ScGaAl2O6 [R3], neutral Ga-on-Al antisite (site 1 of 2), 40-atom cell; DFT-PBE; average outward breathing displacement of the defect's nearest neighbours: 0.064 Å; displacement d_max of the most displaced host atom: 0.080 Å
rhombohedral IrRu [R-3m]; DFT-PBE; average DOS within approximately ±0.2 eV of the Fermi level: 0.942 states/eV per atom; ⟨v_F⟩: 6.835 10⁵ m/s
Hf2ZrSe6 [C2/m], sheet, 1 layer; PBE+D3(BJ); IP: 5.48 eV
brookite (O2Ti), (010)-oriented surface, d_slab = 13.8 Å; DFT-PBEsol; calculated energy gap: 2.28 eV [experimental value: bulk O2Ti (brookite, Pbca): band gap = 3.2 eV (direct)]